Calculated properties

crystal	symmetry	case	theory	net magnetization [μB per atom]
UHg2	P6/mmm, No. 191	+3.6% isotropic strain within the (0001) plane	PBEsol+SOC	1.03